DFT-PBEsol gives neutral interstitial helium in Pt2CuAl (space group #123) (32-atom cell) a density of states within about 0.4 eV of the Fermi level of 0.221 states/eV per atom.
DFT-HSE06 gives Ta3W2 (space group #139) a density of states within about 0.4 eV of the Fermi level of 0.771 states/eV per atom.
HISS predicts that tantalum-site niobium (next to 2 Ag, 7 Al, 3 Cu and 4 Ta) in Ta2AgCuAl2 (space group #6) (1 in 12) (remark: doubtful: the average over energy may be far from the value at the Fermi level itself, and can even change the other way) has a density of states within about 0.4 eV of the Fermi level of 0.372 states/eV per atom.
DFT (LDA) gives BaMgAuSiGe (space group #20) a density of states within about 0.4 eV of the Fermi level of 0.290 states/eV per atom.
TASK predicts that C11b Cr2Al (space group #139) has a density of states within about 0.4 eV of the Fermi level of 0.693 states/eV per atom.
optB88-vdW predicts that Ba2CaAu (space group #123) has a density of states within about 0.4 eV of the Fermi level of 1.012 states/eV per atom.
DFT-PBEsol gives a neutral Zr interstitial in ZrVSe4 (space group P21) (24-atom cell) a density of states within about 0.4 eV of the Fermi level of 0.450 states/eV per atom, a spin polarisation near the Fermi level of 38.43 %, a net spin moment of the cell of 5.786 μB and a largest spin moment on one atom of 1.662 μB.
r2SCAN+SOC predicts that Y substituting for La in La3IrIn3Sn2 (space group P-62m) (11.1% Y) has a density of states within about 0.4 eV of the Fermi level of 0.357 states/eV per atom.
optB86b-vdW gives MgPd4In3 (space group #139) a density of states within about 0.4 eV of the Fermi level of 0.352 states/eV per atom.
rev-vdW-DF2 predicts that a neutral Ti vacancy (site 1 of 3) in Ti5N2 (space group P-1) (28-atom cell) has a density of states within about 0.4 eV of the Fermi level of 0.861 states/eV per atom.
DFT-PBEsol predicts that CrNi7 (space group #123) has a density of states within about 0.4 eV of the Fermi level of 1.605 states/eV per atom, a spin polarisation near the Fermi level of -22.60 % and a largest spin moment on one atom of 0.751 μB.
DFT (LDA) predicts that gallium-site silicon (site 2 of 3) in La2CuGa4Al3 (space group #21) (1 in 12) has a density of states within about 0.4 eV of the Fermi level of 0.317 states/eV per atom.
HISS predicts that RbF2 (space group #139) has a density of states within about 0.4 eV of the Fermi level of 0.831 states/eV per atom.
DFT-HSE06 gives aluminum-site tin (site 4 of 5) in InAl5P3As3 (space group #156) (20% Sn) a density of states within about 0.4 eV of the Fermi level of 0.212 states/eV per atom.
TM predicts that niobium-site molybdenum in Nb2Cr3Fe (space group #166) (1 in 8) has a density of states within about 0.4 eV of the Fermi level of 1.079 states/eV per atom, a spin polarisation near the Fermi level of 11.96 %, a net spin moment of the cell of 11.25 μB and a largest spin moment on one atom of 1.879 μB.
HISS gives zinc-site magnesium (6-fold site) in ScZn2 (space group #194) (1 in 24) a density of states within about 0.4 eV of the Fermi level of 0.507 states/eV per atom.